## Hf₂S in P6₃/mmc, -1.2% uniaxial strain along [11-20]
optPBE-vdW results
remark: doubtful
electronic DOS in a window of about ±0.2 eV centered on the Fermi energy: 0.491 states/eV per atom

## In₂NiPd in Fm-3m
r²SCAN results
electronic DOS in a window of about ±0.2 eV centered on the Fermi energy: 0.374 states/eV per atom
average electron speed at the Fermi level: 9.275 10⁵ m/s
orientationally averaged unscreened plasma frequency: 7.381 eV
orientation-averaged ρλ product: 8.657 10⁻¹⁶ Ω m²

## VWTiC₃ in P3m1
PBEsol+SOC results
electronic DOS in a window of about ±0.2 eV centered on the Fermi energy: 0.483 states/eV per atom

## GeTe₂ in P-3m1, on the lattice of PtTe2
r²SCAN results
electronic DOS in a window of about ±0.2 eV centered on the Fermi energy: 0.491 states/eV per atom
average electron speed at the Fermi level: 11.21 10⁵ m/s

## Sn₃AuNi₄ in P4/mmm, on the lattice of Ni4AuGa3
OFR2 results
electronic DOS in a window of about ±0.2 eV centered on the Fermi energy: 0.376 states/eV per atom

## OsLaSi₃ in I4mm, -3% biaxial strain in the (001) plane
HSE results
electronic DOS in a window of about ±0.2 eV centered on the Fermi energy: 0.308 states/eV per atom
energy relative to the unstrained structure: 25.45 meV/atom
avg. in-plane stress (+ = tension): -7.708 GPa

## Ni2AuCu in P4/mmm
r²SCAN results
electronic DOS in a window of about ±0.2 eV centered on the Fermi energy: 0.849 states/eV per atom
average electron speed at the Fermi level: 3.568 10⁵ m/s
spin polarisation near the Fermi level: -64.33 %
maximum spin magnetic moment on a single atom: 0.598 Bohr magnetons

## IrAgNiCo in Pmm2, +0.5% uniaxial strain along [010]
DFT-LDA results
electronic DOS in a window of about ±0.2 eV centered on the Fermi energy: 1.463 states/eV per atom
average electron speed at the Fermi level: 1.954 10⁵ m/s
spin polarisation near the Fermi level: -40.35 %
maximum spin magnetic moment on a single atom: 1.576 Bohr magnetons

## Sb3Se2 in R-3m, -2.4% biaxial strain in the (0001) plane
GGA-PBEsol results
electronic DOS in a window of about ±0.2 eV centered on the Fermi energy: 0.546 states/eV per atom
avg. in-plane stress (+ = tension): -1.520 GPa

## Ni₃Au₂ in I4/mmm, at 3 GPa
PBEsol+SOC results
electronic DOS in a window of about ±0.2 eV centered on the Fermi energy: 1.218 states/eV per atom
maximum spin magnetic moment on a single atom: 0.493 Bohr magnetons
largest absolute orbital contribution to an atom's magnetic moment: 0.038 Bohr magnetons

## CrB-type NiB
vdW-DF-cx results
electronic DOS in a window of about ±0.2 eV centered on the Fermi energy: 0.291 states/eV per atom
average electron speed at the Fermi level: 4.708 10⁵ m/s

## Ti₆C in Cmmm, on the lattice of Ti6O
GGA-PBEsol results
electronic DOS in a window of about ±0.2 eV centered on the Fermi energy: 0.804 states/eV per atom

## AlPt₂Sr₂ in Immm, on the lattice of Sr2Pt2Sn
OFR2 results
electronic DOS in a window of about ±0.2 eV centered on the Fermi energy: 0.448 states/eV per atom

## SnCuSc in P6₃mc
DFT-LDA results
electronic DOS in a window of about ±0.2 eV centered on the Fermi energy: 0.205 states/eV per atom

## AuIr₂Mg₆ in P-3m1
LDA (VWN) results
electronic DOS in a window of about ±0.2 eV centered on the Fermi energy: 0.412 states/eV per atom

## Cu₂MoTi₃ in P-3m1
GGA-PBEsol results
electronic DOS in a window of about ±0.2 eV centered on the Fermi energy: 1.080 states/eV per atom
modulus of rigidity (Hill average): 39.91 GPa
E_Hill: 110.5 GPa
c11: 239.4 GPa
c12: 133.6 GPa
c13: 102.6 GPa